We ran r2SCAN on HfVMn4 (R3m) and found that its volume is 15 A^3/atom. When La$_2$Ir$_2$In (C2/c) is calculated with r2SCAN, the volume is 24 A^3/atom. We ran r2SCAN on gallium antimonate (GaSbO$_4$) (P2$_1$/c) and found that its volume is 11 A^3/atom. We ran r2SCAN+rVV10 on Rb$_2$OsO$_2$Br$_4$ (I4/mmm) and found that its volume is 28 A^3/atom. We ran r2SCAN+U on CsBa2MoF8 (P2/m) and found that its volume is 19 A^3/atom. We ran r2SCAN on EuMo6Se8 (R-3) and found that its volume is 21 A^3/atom. We ran r2SCAN on NbPd$_2$Au$_6$ (C2/m) and found that its volume is 17 A^3/atom. When V3Rh2Ir (Ima2) is calculated with r2SCAN, the volume is 14 A^3/atom. When C$_{12}$H$_{36}$Br$_8$N$_6$O$_2$Pd$_3$ (P-1) is calculated with r2SCAN+rVV10, the volume is 11 A^3/atom. We ran r2SCAN on La$_2$IrZnIn (P2$_1$/m) and found that its volume is 26 A^3/atom. We ran r2SCAN+rVV10 on K$_7$O$_2$I$_2$Cl (I4/mmm) and found that its volume is 30 A^3/atom. When Ti$_4$CuInN$_2$ (P-6m2) is calculated with r2SCAN, the volume is 13 A^3/atom. When Na$_3$RhO$_4$ (P2/c) is calculated with r2SCAN, the volume is 11 A^3/atom. When Zr$_6$BiSb (Pm-3) is calculated with r2SCAN, the volume is 23 A^3/atom. When ordered Hg$_{0.5}$Zn$_{0.5}$Se (R3m) is calculated with r2SCAN+rVV10, the volume is 26 A^3/atom. We ran r2SCAN on Co$_2$Ni$_5$Pt$_5$ (C2/m) and found that its volume is 13 A^3/atom.